Calculated properties

Within PBE, neutral arsenic on the antimony site (AsSb) in ordered InP₀.₂₅As₀.₅Sb₀.₂₅ [P3m1] (32-site supercell, all Δμ = 0 relative to the elemental phases) (remark: doubtful: it includes the strain energy of another functional's geometry) is found to have an E_form of -0.53 eV.

A neutral missing cadmium atom (VCd) in ordered Mg₀.₅Cd₀.₂₅Zn₀.₂₅Te [P3m1] (32-site supercell, all Δμ = 0 relative to the elemental phases) was studied in MACE-MPA-0 (machine-learned potential), where its E_form equals 1.66 eV.

Within PET-OMat-S (machine-learned potential), a neutral missing nitrogen atom (VN) (site 2 of 2) in δ-molybdenum mononitride [P6₃mc] (32-atom cell, N-rich growth conditions) is found to have an E_form of 2.01 eV.

The neutral hydrogen interstitial (Hᵢ) in ordered AlP₀.₅As₀.₅ [P3m1] (48-site supercell, all Δμ = 0 relative to the elemental phases) was studied in PET-OMat-S+D3(BJ) (machine-learned potential), where its E_form equals 1.41 eV.

Within AM05, a neutral Si vacancy (4-fold site) in GeSi5N8 [R-3m] (28-atom cell, from the pure elements) (remark: doubtful: it includes the strain energy of another functional's geometry) is found to have an E_form of 10.00 eV.

A neutral missing molybdenum atom (VMo) in ordered W₀.₅Mo₀.₅S₂ [P-3m1] (48-site supercell, all Δμ = 0 relative to the elemental phases) was studied in PBE+D3(BJ), where its E_form equals 6.91 eV.

Within vdW-DF2, a neutral missing lanthanum atom (VLa) (8-fold site) in ordered LaCl₁.₅I₁.₅ [Amm2] (24-site supercell, all Δμ = 0 relative to the elemental phases) (remark: doubtful: it includes the strain energy of another functional's geometry) is found to have an E_form of 8.18 eV.

Neutral silver on the arsenic site (AgAs) (next to 6 Ag and 3 Na) in Na₃Sc₃Ag₆As₄P₂ [P321] (36-site supercell, all Δμ = 0 relative to the elemental phases) was studied in LDA (remark: doubtful: it includes the strain energy of another functional's geometry), where its E_form equals 1.04 eV.

A neutral missing antimony atom (VSb) (site 2 of 2) in Ge₂BiSbTe₅ [P1] (36-site supercell, all Δμ = 0 relative to the elemental phases) was studied in PBEsol (remark: doubtful), where its E_form equals 1.16 eV.

Within SCAN, a neutral missing silicon atom (VSi) (site 1 of 2) in ordered Sn₀.₂₅Si₀.₇₅O₂ [Cmmm] (24-site supercell, all Δμ = 0 relative to the elemental phases) (remark: doubtful: it includes the strain energy of another functional's geometry) is found to have an E_form of 13.93 eV.

A neutral Se vacancy (site 4 of 4) in WSSe [P3m1] (36-atom cell, from the pure elements) was studied in PBE+D3(BJ), where its E_form equals 2.81 eV.

Neutral interstitial zirconium (Zrᵢ) in ZrS₂ (zirconium disulfide) [P2₁/c] (24-atom cell, S-rich growth conditions) was studied in PBE (remark: doubtful: it includes the strain energy of another functional's geometry), where its E_form equals 3.56 eV.

Neutral gallium on the scandium site (GaSc) in ScGa₃O₆ [R3] (40-site supercell, all Δμ = 0 relative to the elemental phases) was studied in PBEsol (remark: doubtful: it includes the strain energy of another functional's geometry), where its E_form equals 4.45 eV.

Neutral germanium on the palladium site (GePd) in Pt₃PdGe₂Si₂ [Pm] (32-site supercell, all Δμ = 0 relative to the elemental phases) was studied in SevenNet-l3i5 (machine-learned potential), where its E_form equals 1.66 eV.

Within PBEsol, neutral interstitial oxygen (Oᵢ) in cubic tungsten trioxide (32-atom cell, O-rich growth conditions) is found to have an E_form of 3.50 eV.

Neutral thallium on the bismuth site (TlBi) in TlBiF₄ [P2₁] (24-site supercell, all Δμ = 0 relative to the elemental phases) was studied in PBE, where its E_form equals 2.46 eV.

Within PBEsol, a neutral missing tellurium atom (VTe) in CoTe₂ (cobalt ditelluride) [Pnnm] (24-atom cell, Te-rich growth conditions) is found to have an E_form of 1.58 eV.

Within PET-OMat-S (machine-learned potential), neutral magnesium on the zinc site (MgZn) (site 2 of 3) in MgCd₂Zn₃O₆ [P3m1] (36-site supercell, all Δμ = 0 relative to the elemental phases) is found to have an E_form of -2.38 eV.

Within PBE, neutral antimony on the indium site (SbIn) (site 5 of 5) in ordered InP₀.₈Sb₀.₂ [Cm] (30-site supercell, all Δμ = 0 relative to the elemental phases) is found to have an E_form of 1.82 eV.

Within MACE-MPA-0 (machine-learned potential), a neutral missing aluminum atom (VAl) (site 1 of 6) in Al₆PAs₅ [P3m1] (36-site supercell, all Δμ = 0 relative to the elemental phases) is found to have an E_form of 3.63 eV.

A neutral missing zinc atom (VZn) in MgZnSiO₄ [Imma] (28-site supercell, all Δμ = 0 relative to the elemental phases) was studied in PBE+D3 (remark: doubtful: it includes the strain energy of another functional's geometry), where its E_form equals 5.38 eV.

A neutral missing palladium atom (VPd) (site 1 of 2) in MnPd₂ [Pnma] (24-atom cell, Mn-rich growth conditions) was studied in r2SCAN, where its E_form equals 0.97 eV.

A neutral missing sulfur atom (VS) (next to 3 Mo) in NbMoS₄ [P-6m2] (24-site supercell, all Δμ = 0 relative to the elemental phases) was studied in r2SCAN+rVV10, where its E_form equals 3.59 eV.

Within SevenNet-0 (machine-learned potential), a neutral Al vacancy (site 2 of 2) in AlF3 [Cmcm] (24-atom cell, F-rich) is found to have an E_form of 3.44 eV.

A neutral missing zirconium atom (VZr) in Zr₃O [P6₃22] (24-atom cell, Zr-rich growth conditions) was studied in PBE (remark: doubtful: it includes the strain energy of another functional's geometry), where its E_form equals 2.38 eV.

Within PBE, a neutral missing oxygen atom (VO) (site 4 of 6) in La₃YO₆ [P3m1] (30-site supercell, all Δμ = 0 relative to the elemental phases) (remark: doubtful: it includes the strain energy of another functional's geometry) is found to have an E_form of 6.49 eV.

A neutral P-on-As antisite in InGaPAs [C222] (under -2.4% of biaxial strain in the (110) plane (on the ordered crystal's own axes), 32-atom cell, from the pure elements) was studied in PBE, where its E_form equals -0.14 eV.

Neutral tungsten on the selenium site (WSe) in ordered W₀.₅Mo₀.₅Se₀.₅Te₁.₅ [P3m1] (24-site supercell, all Δμ = 0 relative to the elemental phases) was studied in PW91 (remark: doubtful: it includes the strain energy of another functional's geometry), where its E_form equals 5.21 eV.

Within PET-OMat-S (machine-learned potential), neutral interstitial tin (Snᵢ) in SnSSe [Imma] (24-site supercell, all Δμ = 0 relative to the elemental phases) is found to have an E_form of 0.21 eV.

Within PBE, a neutral missing oxygen atom (VO) (site 4 of 4) in MgZn₅O₆ [R3] (24-site supercell, all Δμ = 0 relative to the elemental phases) is found to have an E_form of 3.76 eV.

Within PBE, a neutral Br interstitial in vacancy-ordered double perovskite Rb2TeBr6 [Fm-3m] (36-atom cell, from the pure elements) (remark: doubtful) is found to have an E_form of 1.60 eV.

Within SevenNet-0 (machine-learned potential), neutral interstitial sulfur (Sᵢ) in NbSnS₄ [P2/m] (24-site supercell, all Δμ = 0 relative to the elemental phases) (remark: doubtful: it includes the strain energy of another functional's geometry) is found to have an E_form of 1.79 eV.